chalcopyrite MgSnSb2 was studied in r2SCAN meta-GGA, where its formation energy per atom equals -0.2 eV/atom.
ZnSc2SnN4 in I-4 was studied in DFT (PBEsol), where its formation energy per atom equals -0.9 eV/atom.
ordered In0.5Ga0.25Al0.25Sb0.5P0.5 in #1 was studied in HSE06 hybrid DFT (remark: doubtful: it includes the strain energy of another functional's geometry), where its formation energy per atom equals -0.3 eV/atom.
Ga5AlPAs5 in #156 was studied in r2SCAN meta-GGA, where its formation energy per atom equals -0.5 eV/atom.
TiZrC in P3m1 was studied in DFT-LDA, where its formation energy per atom equals -0.6 eV/atom.
SrCoF6 in #166 was studied in WC (remark: doubtful: it includes the strain energy of another functional's geometry), where its formation energy per atom equals -2.5 eV/atom.
Within r2SCAN+rVV10, Ta2Ni4Al3Ge3 in #139 is found to have a formation energy per atom of -0.3 eV/atom.
Pb3S2Br2 in C2/m was studied in r2SCAN meta-GGA, where its formation energy per atom equals -0.9 eV/atom.